| Compound | Symmetry | Theory | Result |
|---|---|---|---|
| monoclinic Sc2Re3Si4 | P21/c, monoclinic | DFT (r2SCAN) | mass per unit volume 9.36 g/cm3; signed distance to the hull of all other phases (positive above) 10 meV per atom; crystal binding energy relative to isolated atoms 6.14 eV atom⁻¹; DOS at EF 0.47 per eV per atom |
| Zn4In3N5F2 | I-4m2 | r2SCAN+rVV10 | mass per unit volume 6.15 g/cm3; signed distance to the hull of all other phases (positive above) 19 meV per atom; crystal binding energy relative to isolated atoms 3.52 eV atom⁻¹ |